| crystal | symmetry | case | theory | remark | result | measured |
|---|---|---|---|---|---|---|
| HfSTe | C2/m, No. 12 | 2D slab, 2-layer | PBE+D3(BJ) | - | energy of cleavage 0.44 J m-2 | - |
| Fe2CoNi | Pmmm | (110) surface, 4.1 Å film | GGA-PBE | - | surface energy per unit area 2.03 J m-2 | - |
| MgGa2GeN4 | Pmm2, No. 25 | bismuth-for-germanium substitution (BiGe), (001) biaxial strain ε_∥ = +2% (ordered-cell indexing), 1 of 4 sublattice sites | GGA-PBE | - | calculated widest band gap in the vicinity of the Fermi level 0.751 eV; calculated HOMO-LUMO energy gap ΔE_HL 0.000 eV | - |
| Ir3Ni2PtCu3 | P31m | - | PET-OMat-S (machine-learned potential) | - | transverse acoustic velocity v_T in polycrystalline form 2.498 km/s; Debye temperature (elastic) 352.2 K | - |
| FeCoSi2 | P21 | - | HSE03 | - | maximum local spin moment 0.688 Bohr magnetons | - |
| Ba2LaCu3O7 | Pmmm, No. 47 | - | GGA-PBE | doubtful | DOS near E_F (about ±0.4 eV) 0.380 states/eV per atom | - |
| wurtzite CdS(11-20) | - | 4.1 Å thick film | HSE06@PBE | - | calculated smallest direct gap 3.290 eV | bulk CdS (hexagonal, P63mc): band gap 2.42 eV |
| InGa5N6 | R3 | neutral Ga vacancy (site 2 of 3), 24-atom cell, from the pure elements | MACE-MPA-0 (machine-learned potential) | - | E_form 6.88 eV | - |